When tetragonal rutile VO2 (+0.8% biaxial strain in the (001) plane) is calculated with DFT (PBEsol), the total magnetic moment per atom is 0.33 μB/atom.